DFT results

WN in Pm-3m, dissolved In, rich limits set by the pure elements or spontaneous vacancies, ignoring other compounds by optB86b-vdW on r2SCAN geometries (remark: not checked against measurements) => equilibrium activation energy for diffusion by the interstitial mechanism, relative to its most stable site (W-rich limit) 5.73 eV, equilibrium activation energy for diffusion by the interstitial mechanism, relative to its most stable site (N-rich limit) 6.81 eV
niobium carbide in No. 225, Sb in solid solution, chemical-potential range limited by precipitation of the pure elements or by vacancies forming spontaneously, without other compounds as competing phases by r2SCAN meta-GGA (remark: not checked against measurements; this route is in doubt) => equilibrium activation energy for diffusion by the interstitial mechanism, relative to its most stable site (Nb-rich limit) 10.93 eV, equilibrium activation energy for diffusion by the interstitial mechanism, relative to its most stable site (C-rich limit) 10.99 eV
Nb in Im-3m, dissolved Ag by r2SCAN meta-GGA (remark: this method missed its lab check) => equilibrium interstitial diffusion activation energy Q, measured from its lowest-energy site 3.79 eV
TiC in Fm-3m, dissolved Fe, rich limits set by the pure elements or spontaneous vacancies, ignoring other compounds by r2SCAN meta-GGA (remark: not checked against measurements) => equilibrium activation energy for diffusion by the interstitial mechanism, relative to its most stable site (Ti-rich limit) 4.58 eV, equilibrium activation energy for diffusion by the interstitial mechanism, relative to its most stable site (C-rich limit) 5.38 eV